Simulation summary

Ag$_{4}$SO in P$\bar{4}$3m, cubic
functional: HSEsol
theoretical E$_{g}$: 1.8 eV

Ru3Ga4 in C2/m
functional: PBE
theoretical E$_{g}$: 0.0 eV

Ge2TeSe in Pmc21, sheet, 1 layer
functional: rev-vdW-DF2
theoretical E$_{g}$: 0.8 eV

BaPd2SbBi in Pmm2, (010) surface, 12.2 Å film
functional: r2SCAN
theoretical E$_{g}$: 0.0 eV